| Formula | Case | Theory | Remark | Initial-state O 1s core-level binding energy shift relative to the O average in the defect-free film [eV] | Change in the atom's initial-state O 1s binding energy on introducing the defect [eV] |
|---|---|---|---|---|---|
| InGaZnO₄ quenched into the amorphous state at 3 K ps⁻¹ | O atom (bonded to 1 Ga and 2 Zn; 2.76 Å from the defect) at interstitial H (charge -1; as H on metal; nearest metals Ga at 1.6 Å, In at 2.1 Å, Zn at 2.6 Å, Zn at 3.2 Å and Zn at 3.3 Å) | r²SCAN | not checked against measurements; a learned potential made the glass; usually not the lowest form at this charge; includes a lasting rearrangement of the glass; without the cell's charged background, about 0.2 eV higher per unit of positive charge; with the core hole its sign may differ | -0.55 | 0.18 |